Calculations on the reaction [C4H9O3P]H* + MoCl5 → [C4H9O3P]MoCl4* + HCl at a full inhibitor layer of butylphosphonic acid (bound by BuPO3H2 + OH* → PC4H10O3* + H2O; 4.7 per nm²) on amorphous Ta2O5 film surface with an areal OH density of 4.7/nm² (1.27 nm² cell) with optB88-vdW//r²SCAN+rVV10 (remark: not checked against measurements; one patch of a glass that a learned potential made; the slab has a lower form) yield a reaction energy to the fully separated products, referenced to the separated reactants of 1.17 eV.
Calculations on gaseous ZrF4(NMe3) (name: tetrafluoro(trimethylamine)zirconium) with ωB97M-V//ωB97X-D3(BJ) (remark: the ion is at best metastable) yield a Zr 4d contribution to the orbital occupied by the extra electron at the optimized anion geometry of 62 %, a Zr 5s contribution to the orbital occupied by the extra electron at the optimized anion geometry of 23 %, a F 2p contribution to the orbital occupied by the extra electron at the optimized anion geometry of 7 %, an added-electron orbital character not attributable to occupied free-atom shells (geometry-optimized anion) of 6 % and a root-mean-square orbital radius r_rms of the excess electron (relaxed anion) of 1.9 Å.
Calculations on a vacant O site adjacent to substitutional C on the Al site in alpha-aluminium oxide (charge 0, spin 1/2, about C1 symmetry, nucleus: O with 4 Al at 1.80 to 2.03 Å, 2.41 Å from the atom with the most spin) with PBEsol on HSE06 geometries (remark: this charge is never the stable one) yield an isotropic ¹⁷O hyperfine constant A_iso of -13.3 MHz, a ¹⁷O dipolar hyperfine coupling T (A∥ = a_iso + 2T) of -6.84 MHz, a ¹⁷O CQ of 2.51 MHz and a spin density integrated over the atom's Voronoi cell of 0.043 electrons.
With DFT (r2SCAN), we obtain for hexagonal GaN (gallium(III) nitride) (space group P63mc) (wurtzite structure, under a constant hydrostatic pressure of 4 GPa, in tension along [2-1-10], other stresses relaxed, stress and strain counted from the hydrostatic state) a separation of the gallium–nitrogen neighbours most extended by the load at 12.5% applied tensile strain of 2.019 Å, a separation of the gallium–nitrogen neighbours most extended by the load at 15% applied tensile strain of 2.040 Å, a separation of the gallium–nitrogen neighbours most extended by the load at 17.5% applied tensile strain of 2.061 Å, a separation of the gallium–nitrogen neighbours most extended by the load at 20% applied tensile strain of 2.083 Å, a separation of the gallium–nitrogen neighbours most extended by the load at 22.5% applied tensile strain of 2.101 Å and a separation of the gallium–nitrogen neighbours most extended by the load at 23.8% applied tensile strain of 2.111 Å.
Calculations on CO on P's site in free-standing monolayer phosphorene with r²SCAN+rVV10+SOC (remark: such values missed their lab check) yield an acceptor level (0/−) above Ev of 0.64 eV, an acceptor level (0/−) below Ec of 0.39 eV and a CTL (0/-1) w.r.t. vacuum of -4.56 eV.
With ωB97M-V//ωB97X-D3(BJ), we obtain for the gas-phase dissociative electron attachment e⁻ + Si(NsBu2) → Si + NsBu2⁻ (remark: not checked against measurements) an Eth (thermochemical, 0 K) of 2.98 eV.
With DFT (r2SCAN), we obtain for interstitial hydrogen in amorphous indium gallium zinc oxide (In:Ga:Zn = 3:1:2) (charge 0, with H bonded to Zn at 1.90 Å, In at 2.08 Å, In at 2.44 Å, and 2.27 Å from the nearest O) (remark: a learned potential made the glass) a Bader charge of H of -0.20 e.
Calculations on an isolated pair of neutral Pd and Sn atoms (lowest electronic state found, classical scattering by the repulsive part of the potential, by centre-of-mass energy) with scalar-relativistic CCSD(T) (remark: not checked against measurements) yield a momentum transfer cross-section σmt at a collision energy of 100 eV of 5.33 Å², a momentum transfer cross-section σmt at a collision energy of 300 eV of 3.48 Å² and a momentum transfer cross-section σmt at a collision energy of 1000 eV of 1.94 Å².
Calculations on a free-standing (011) film of 8 cation layers cut from polar orthorhombic (Pca21) Hf0.5Zr0.5O2 (polar axis c, Hf and Zr in alternate planes, with 3 HF taken up on each face per 37 Å² cell) with one-shot HSE06 on r²SCAN+rVV10 orbitals and geometries (remark: not checked against measurements; includes the effect of the field from its faces' net charge; rough, as the bare film leaves this phase) yield an energy of adsorption on the initially bare film, per HF (negative when energetically favoured) of -1.529 eV.
Calculations on substitutional Ti on the Ni site in cubic NiSi2 (nickel disilicide) (space group Fm-3m) with RPBE (remark: not checked against measurements) yield a relaxation volume ΔV_rel of 11.8 Å³, a slope of the defect formation energy versus biaxial strain in the (001) plane (tensile positive) of -59 meV/% and a strain coefficient of the formation energy for uniaxial stress along [100], tension positive of -17 meV/%.
With scalar-relativistic MP2, we obtain for a free pair of neutral beryllium and xenon atoms (lowest electronic state found, relative to the separate atoms) (remark: not checked against measurements) a pair interaction energy at an interatomic distance of 0.4 Å of 896.6 eV, a pair interaction energy at an interatomic distance of 0.45 Å of 672.2 eV, a pair interaction energy at an interatomic distance of 0.6 Å of 307.5 eV, a pair interaction energy at an interatomic distance of 0.7 Å of 191.5 eV, a pair interaction energy at an interatomic distance of 0.8 Å of 125.2 eV and a pair interaction energy at an interatomic distance of 0.9 Å of 85.61 eV.
With RPBE//r²SCAN+rVV10, we obtain for the reaction Al* + 3 F* + H(Me2amd)(g) → AlF2(Me2amd)(g) + HF(g) (Me2amd = N,N'-dimethylacetamidinate) at the added Al atom (originally bonded to 5 F) on α-AlF3(01-12) with one added AlF3 unit (1.92 nm² cell) (remark: r2SCAN+rVV10 missed its lab check on which materials etch) a net reaction energy per atom removed of 1.56 eV.
Calculations on Sb on Si's site next to a vacancy of Si in 4H-SiC (space group P63mc) (in the lowest form on its migration path) with DFT (r2SCAN) (remark: a rival form or path lies close; the supercell may bias an open shell's anisotropy; not checked against measurements) yield a lowest principal value of the force dipole tensor at defect charge q = -2, Fermi level at the top of the valence band (positive when it dilates the crystal) of 7.7 eV, a P2 (principal elastic dipole components ordered P1 ≤ P2 ≤ P3, positive = expansive), q = -2, EF = E_VBM of 17.5 eV and a largest principal value of the elastic dipole tensor in charge state -2 with the Fermi level at the VBM (positive for lattice expansion) of 25.5 eV.
Calculations on the reaction ClO3F(g) + e⁻ → ClO2F⁺(g, loosely bound complex) + O⁻(g) + e⁻ with CCSD(T)//ωB97X-D3(BJ) (remark: not checked against measurements) yield an Eth (thermochemical, 0 K) of 13.06 eV.
Calculations on polar o-HfO2 with 12.5% of the cations replaced by Ti ((111) film at -2% biaxial strain, one quasi-random Hf28Ti4O64 cell, single domain, axis 1 the long one and 3 along the polarization as counted from fluorite) with r²SCAN+rVV10 yield a clamped-ion piezoelectric constant e33 of 0.65 C/m², an ionic contribution to the piezoelectric coefficient e33 of -2.42 C/m² and an unrelaxed-ion elastic constant C33 of 475 GPa.
Calculations on the half-reaction [SbCl(OH)5]⁻(aq) + 2 H⁺(aq) + 2 e⁻ → [SbCl(OH)3]⁻(aq) + 2 H2O with r²SCAN-D4/SMD//B3LYP-D4 with no outer waters (remark: the same calculation in ωB97M-V/SMD missed its lab check; the method's mean absolute error on like measurements is 0.26 V) yield a standard redox potential (vs. SHE) of 0.51 V.